First-principles data

Compound & Functional & Remark & Result \\
\hline
H_1 on Ru(0001) & transition-state theory on r2SCAN+rVV10 & this method missed its lab check on barriers; the program warned about an electronic state & rate constant k$_{hop}$(25 °C) per path, easiest direction 6.1e+10 s⁻¹; rate constant k$_{hop}$(100 °C) per path, easiest direction 1.9e+11 s⁻¹; rate constant k$_{hop}$(250 °C) per path, easiest direction 6.7e+11 s⁻¹ \\
single Mo adatom on Mo(110) with 25% of the surface-layer atoms replaced by Cr & transition-state theory on RPBE with PBEsol's prefactor & not checked against measurements; the added element's arrangement is assumed & rate constant k$_{hop}$(25 °C) per path, easiest direction 0.00012 s⁻¹; rate constant k$_{hop}$(100 °C) per path, easiest direction 0.22 s⁻¹; rate constant k$_{hop}$(250 °C) per path, easiest direction 1100 s⁻¹; rate constant k$_{hop}$(400 °C) per path, easiest direction 130000 s⁻¹ \\
Mo_1 on Al(111) & transition-state theory on PBEsol with r2SCAN+rVV10's prefactor & the same calculation in r2SCAN+rVV10 missed its lab check on barriers; functionals disagree on its spin & rate constant k$_{hop}$(25 °C) per path, easiest direction 1.7e+09 s⁻¹; rate constant k$_{hop}$(100 °C) per path, easiest direction 7.8e+09 s⁻¹; rate constant k$_{hop}$(250 °C) per path, easiest direction 4.4e+10 s⁻¹; rate constant k$_{hop}$(400 °C) per path, easiest direction 1.2e+11 s⁻¹ \\
a single Cu adatom on Cu(111) with In in a quarter of its top layer & transition-state theory on PBEsol with r2SCAN+rVV10's prefactor & not checked against measurements; the added element's arrangement is assumed & rate constant k$_{hop}$(25 °C) per path, easiest direction 13000 s⁻¹; rate constant k$_{hop}$(100 °C) per path, easiest direction 630000 s⁻¹; rate constant k$_{hop}$(250 °C) per path, easiest direction 5.2e+07 s⁻¹; rate constant k$_{hop}$(400 °C) per path, easiest direction 5.9e+08 s⁻¹ \\
Ru_1 on Au(111) & transition-state theory on r2SCAN+rVV10 & this method missed its lab check on barriers; only a scale, as the barrier is under 3 kT & rate constant k$_{hop}$(100 °C) per path, easiest direction 1.7e+11 s⁻¹; rate constant k$_{hop}$(250 °C) per path, easiest direction 3.6e+11 s⁻¹; rate constant k$_{hop}$(400 °C) per path, easiest direction 5.5e+11 s⁻¹ \\
individual Ta atom on an uncovered TaC(100) substrate & transition-state theory on rev-vdW-DF2 with r2SCAN+rVV10's prefactor & the same calculation in r2SCAN+rVV10 missed its lab check on barriers & rate constant k$_{hop}$(25 °C) per path, easiest direction 8.6e+08 s⁻¹; rate constant k$_{hop}$(100 °C) per path, easiest direction 3.7e+09 s⁻¹; rate constant k$_{hop}$(250 °C) per path, easiest direction 1.9e+10 s⁻¹; rate constant k$_{hop}$(400 °C) per path, easiest direction 4.7e+10 s⁻¹ \\
single H adatom on 1L-WSe$_2$ & transition-state theory on PBEsol with r2SCAN+rVV10's prefactor & the same calculation in r2SCAN+rVV10 missed its lab check on barriers & rate constant k$_{hop}$(25 °C) per path, easiest direction 6.7e-08 s⁻¹; rate constant k$_{hop}$(100 °C) per path, easiest direction 0.00085 s⁻¹; rate constant k$_{hop}$(250 °C) per path, easiest direction 43 s⁻¹; rate constant k$_{hop}$(400 °C) per path, easiest direction 18000 s⁻¹ \\
a single Cu adatom on two layers of pseudomorphic Ir on Rh(111) & transition-state theory on RPBE with PBEsol's prefactor & not checked against measurements; the added element's arrangement is assumed & rate constant k$_{hop}$(25 °C) per path, easiest direction 1.4e+10 s⁻¹; rate constant k$_{hop}$(100 °C) per path, easiest direction 3.9e+10 s⁻¹ \\
a single Mo adatom on one layer of pseudomorphic Pt on Ir(111) & transition-state theory on RPBE with r2SCAN+rVV10's prefactor & not checked against measurements; functionals disagree on its spin; the added element's arrangement is assumed & rate constant k$_{hop}$(25 °C) per path, easiest direction 6.5e+09 s⁻¹; rate constant k$_{hop}$(100 °C) per path, easiest direction 2.1e+10 s⁻¹; rate constant k$_{hop}$(250 °C) per path, easiest direction 7.6e+10 s⁻¹ \\
Ni_1 on Ti(0001) & transition-state theory on r2SCAN+rVV10 with PBEsol's prefactor & this method missed its lab check on barriers & rate constant k$_{hop}$(25 °C) per path, easiest direction 3.2e+10 s⁻¹; rate constant k$_{hop}$(100 °C) per path, easiest direction 7.9e+10 s⁻¹ \\
a single Ru adatom on Ta(110) with Zr in a quarter of its top layer & transition-state theory on PBEsol with r2SCAN+rVV10's prefactor & not checked against measurements; the added element's arrangement is assumed & rate constant k$_{hop}$(25 °C) per path, easiest direction 5.9e-11 s⁻¹; rate constant k$_{hop}$(100 °C) per path, easiest direction 2.1e-06 s⁻¹; rate constant k$_{hop}$(250 °C) per path, easiest direction 0.33 s⁻¹; rate constant k$_{hop}$(400 °C) per path, easiest direction 250 s⁻¹ \\
Mo_1 on Zn(0001) & transition-state theory on RPBE with r2SCAN+rVV10's prefactor & the same calculation in r2SCAN+rVV10 missed its lab check on barriers; functionals disagree on its spin & rate constant k$_{hop}$(25 °C) per path, easiest direction 0.22 s⁻¹; rate constant k$_{hop}$(100 °C) per path, easiest direction 140 s⁻¹; rate constant k$_{hop}$(250 °C) per path, easiest direction 220000 s⁻¹; rate constant k$_{hop}$(400 °C) per path, easiest direction 1.3e+07 s⁻¹ \\
adsorbed Mo monomer on fully Cl-capped Si(111) (one Cl per topmost Si) & transition-state theory on r2SCAN+rVV10 & this method missed its lab check on barriers; the search for paths was incomplete; a lower route may have been missed; a saddle lies slightly off the traced path; it has partly or wholly broken a bond of the surface; assumes that the spin changes freely along the path & rate constant k$_{hop}$(25 °C) per path, easiest direction 0.49 s⁻¹; rate constant k$_{hop}$(100 °C) per path, easiest direction 220 s⁻¹; rate constant k$_{hop}$(250 °C) per path, easiest direction 240000 s⁻¹; rate constant k$_{hop}$(400 °C) per path, easiest direction 1.2e+07 s⁻¹ \\
isolated Mo adatom on the single-layer W0.75Mo0.25/W(110) surface alloy & transition-state theory on r2SCAN+rVV10 & not checked against measurements; the added element's arrangement is assumed & rate constant k$_{hop}$(25 °C) per path, easiest direction 0.034 s⁻¹; rate constant k$_{hop}$(100 °C) per path, easiest direction 20 s⁻¹; rate constant k$_{hop}$(250 °C) per path, easiest direction 29000 s⁻¹; rate constant k$_{hop}$(400 °C) per path, easiest direction 1.7e+06 s⁻¹ \\
single Mo atom adsorbed on monolayer 1T-HfS$_2$ & transition-state theory on HSE06//r2SCAN+rVV10 with r2SCAN+rVV10's prefactor & the same calculation in r2SCAN+rVV10 missed its lab check on barriers; assumes that the spin changes freely along the path & rate constant k$_{hop}$(25 °C) per path, easiest direction 5.6e-12 s⁻¹; rate constant k$_{hop}$(100 °C) per path, easiest direction 3.9e-07 s⁻¹; rate constant k$_{hop}$(250 °C) per path, easiest direction 0.13 s⁻¹; rate constant k$_{hop}$(400 °C) per path, easiest direction 140 s⁻¹ \\
single Co adatom on Co(0001) under 1.5% biaxial compressive strain & transition-state theory on RPBE & not checked against measurements; only a scale, as the barrier is under 3 kT & rate constant k$_{hop}$(250 °C) per path, easiest direction 1.7e+11 s⁻¹; rate constant k$_{hop}$(400 °C) per path, easiest direction 3.1e+11 s⁻¹ \\